hybrid DFT (HSE06) gives MgZn3Mo4O16 (magnesium zinc molybdenum oxide) in #5 a mean nearest-neighbour (NN) distance of zinc for a coordination number of 6 of 2.132 Å and a mean nearest-neighbour (NN) distance of magnesium for a coordination number of 6 of 2.110 Å.
DFT (PBEsol) predicts that Pb3Zn2Sn3S8 in Cm has a mean nearest-neighbour (NN) distance of zinc for a coordination number of 6 of 2.750 Å.
DFT (r2SCAN) gives Ca2Zn7Cu5Ge4 (calcium zinc copper germanide) in #42 a mean nearest-neighbour (NN) distance of zinc for a coordination number of 6 of 2.555 Å.
DFT (PBEsol) gives MgZn2CdO4 (magnesium zinc cadmium oxide) in #47 a mean nearest-neighbour (NN) distance of zinc for a coordination number of 6 of 2.194 Å.